{"formula": "Y(BF4)3", "sg": "P3121", "xc": "r²SCAN", "magnetization M [μ_B/atom]": 0.00}
{"formula": "ThCu6Ga6", "sg": "Immm", "xc": "GGA-PBEsol", "magnetization M [μ_B/atom]": 0.00}
{"formula": "WMo2Te6", "sg": "Pmn21", "xc": "r2SCAN+rVV10", "magnetization M [μ_B/atom]": 0.00}
{"formula": "ThPt5Si", "sg": "P4/mmm", "xc": "r²SCAN", "magnetization M [μ_B/atom]": 0.00}
{"formula": "Ga3AlO6", "sg": "R3", "xc": "r²SCAN", "magnetization M [μ_B/atom]": 0.00}
{"formula": "BiOCl", "sg": "R-3m", "xc": "r2SCAN+rVV10", "magnetization M [μ_B/atom]": 0.00}
{"formula": "Li2InGaTe4", "sg": "I-4", "xc": "r2SCAN+rVV10", "magnetization M [μ_B/atom]": 0.00}
{"formula": "TaBO4", "sg": "I41/a", "xc": "r²SCAN", "magnetization M [μ_B/atom]": 0.00}
{"formula": "Ni12Zn4C3", "sg": "Im-3m", "xc": "r²SCAN", "magnetization M [μ_B/atom]": 0.14}
{"formula": "Na2Ir2O7", "sg": "I41md", "xc": "r²SCAN", "remark": "the magnetic order is undecided", "magnetization M [μ_B/atom]": 0.00}
{"formula": "ZrNbC2", "sg": "I41/amd", "xc": "r²SCAN", "magnetization M [μ_B/atom]": 0.00}
{"formula": "Cu2Cd5", "sg": "Ibam", "xc": "r²SCAN", "magnetization M [μ_B/atom]": 0.00}
{"formula": "PtTe4", "sg": "C2/m", "xc": "r2SCAN+rVV10", "magnetization M [μ_B/atom]": 0.00}
{"formula": "SiC3", "sg": "I-42d", "xc": "r²SCAN", "magnetization M [μ_B/atom]": 0.00}
{"formula": "V4CoNi3Cu4", "sg": "P2/m", "xc": "r²SCAN", "remark": "the magnetic order is undecided", "magnetization M [μ_B/atom]": 0.00}
{"formula": "CeThO4", "sg": "Pmmn", "xc": "r²SCAN", "magnetization M [μ_B/atom]": 0.00}